First-principles data

| compound | symmetry | system | method | remark | result |
|---|---|---|---|---|---|
| Zn2AsBr | P-4m2 | - | DD-RSH-CAM | - | calculated Eg 2.26 eV |
| RbNaMgO2 | C2/c | biaxially strained by +3% in the (001) plane, cell otherwise fixed | r2SCAN+D3(BJ) | without LO-TO splitting | highest optical phonon frequency at Γ 543 cm^-1 |
| CsScS2 | P6_3/mmc | at 1.5 gigapascals | r²SCAN | - | atomic volume 25.2 Å3/atom |
| GdSH | P6_3/mmc | - | LDA+U+SOC | - | me* 0.21 m_0 |
| VMoSi4C6 | P3m1 | - | r²SCAN | without LO-TO splitting | highest optical phonon frequency at Γ 811 cm^-1 |
| Mg2LiNi | P4/mmm | lattice fixed to that of Mg2PdNi | rMS-RPBEl | - | magnetic moment 0.00 μ_B/atom |
| MgTl2SiTe4 | I-42m | under uniaxial strain of +1.5% in the [100] direction | PBEsol | - | E_strain 0.562 meV/atom; σ_uniaxial (tensile > 0) 0.394 GPa |
| TiMo5Al2C4 | P3m1 | - | PET-OMAD-S (machine-learned potential) | - | atomic volume 12.1 Å3/atom |